r²SCAN run on orthorhombic Al₅P₂AsSb₂ [Imm2] finished: harmonic mean of the directional hole effective masses = 0.320 m_0